{"formula": "NH4C2HO4", "sg": "P2_1/c", "xc": "r2SCAN+rVV10", "electron density-of-states effective mass [mₑ]": 2.9, "effective density of states in the conduction band at 300 K [per cm³]": 1.2e+20, "gap to the next-higher conduction band [eV]": 0.00, "effective mass (holes) [mₑ]": 2.9, "valence-band density-of-states effective mass [mₑ]": 6.0, "effective density of states at the valence band edge at 300 K [per cm³]": 3.7e+20}
{"formula": "Cs3PtO4", "sg": "I4/mmm", "xc": "r²SCAN", "electron density-of-states effective mass [mₑ]": 6.5, "effective density of states in the conduction band at 300 K [per cm³]": 4.2e+20, "energy offset of the next same-spin conduction band [eV]": 0.00, "effective mass (holes) [mₑ]": 7.7, "valence-band density-of-states effective mass [mₑ]": 5.7, "effective density of states at the valence band edge at 300 K [per cm³]": 3.4e+20}